First-principles data

Crystal; Symmetry; Case; Theory; Remark; Result
Na4GaI5; C2/m; (100) surface, 13.1 Å film; vdW-DF2; doubtful: it includes the strain energy of another functional's geometry; surface energy γ 0.38 J/m²
InAl2BP4; R3m; neutral boron vacancy (V_B), 32-atom cell; mTASK; -; "total spin magnetic moment of the cell 1.083 Bohr magnetons; maximum atom-resolved spin moment 0.226 Bohr magnetons"
ScPt9Sn2; P4/mmm; neutral platinum vacancy (V_Pt) (site 4 of 4), 24-atom cell; HSE06; -; electronic DOS in a window of about ±0.4 eV centered on the Fermi energy 0.352 states/eV per atom
Hf3Zr3C2N4; P3m1; neutral zirconium vacancy (V_Zr) (site 3 of 3), 36-atom cell, from the pure elements; vdW-DF3-opt1; doubtful: it includes the strain energy of another functional's geometry; energy of formation 5.40 eV
AgSn2Sb; R-3m; -; PBEsol; -; minimum optical phonon frequency ω_min at the Γ point (imaginary modes negative) 75.65 cm⁻¹
CsEuS2; R-3m; -; HSE06; -; maximum atom-resolved spin moment 6.009 Bohr magnetons
2H-barium nickel trioxide; P6_3/mmc; substitutional selenium impurity at the nickel site (Se_Ni), 1 in 6; LDA; -; "total spin magnetic moment of the cell 2 Bohr magnetons; maximum atom-resolved spin moment 0.617 Bohr magnetons"
YRh2Zn3; P6/mmm; -; HSEsol; -; electronic DOS in a window of about ±0.4 eV centered on the Fermi energy 0.400 states/eV per atom